The reaction NH2N(CH3)2(g) → NH2* + N(CH3)2* (dissociative adsorption; NH2 goes to the N rest atom and N(CH3)2 to the Al adatom) at an adatom and the nearest rest atom (bare Al and bare N) on clean AlN(000-1)-(2×2) with Al adatoms (surface cell area 1.00 nm²) was studied in r2SCAN+rVV10 (remark: this method missed its lab check on barriers), where its forward reaction barrier from the adsorbed state equals 1.49 eV and its TS energy vs. separated reactants equals -1.01 eV.

The reaction PH3(g) + Cl* → PH2* + HCl(g) (exchange with a surface group; the two bonds swap partners) at a surface Ge atom on Ge(110)-Cl surface (surface cell area 1.36 nm²) was studied in ωB97M-V//r2SCAN+rVV10 (remark: not checked against measurements; includes the strain of a crowded layer), where its forward reaction barrier from the adsorbed state equals 2.22 eV, its TS energy vs. separated reactants equals 2.02 eV, its reverse barrier from the adsorbed products equals 2.20 eV and its max(E_j − E_i) over all states i and later states j of the reaction path, including the desorbed state equals 2.22 eV.

The reaction Si-O + NH3 → Si-NH2 + H-O of one molecule with one Si-O bond in low-density amorphous SiO2 (one bond chosen as representative, 1.61 Å long, coordination 4 O at the attacked Si and 2 Si at the leaving O, angle at that O 146°) was studied in PBE0-D3(BJ) on r2SCAN+rVV10 geometries (remark: barely checked against measurements; the glass is a bond-switching model; probably about 0.2 eV too low, to judge by coupled cluster on molecules; the starting state may be no true minimum), where its ΔE‡ relative to the molecule's lowest minimum beside the bond equals 2.10 eV.

Within ωB97M-V//r2SCAN+rVV10, the reaction C2H5* + H* → C2H6(g) (recombinative desorption) at two bonded surface atoms (Ga-C2H5 and As-H) on otherwise clean GaAs(111)A-2×2 (surface cell area 1.66 nm²) (remark: r2SCAN+rVV10 missed its lab check on barriers; a higher saddle may lie on the way) is found to have an activation energy E_a of 1.69 eV and a reverse barrier from the adsorbed products of 2.34 eV.